DFT results

crystal  space group  functional  remark  computed band-gap energy [eV]
DyRuSi₂  No. 11  DFT-r2SCAN  4f levels left out  0.0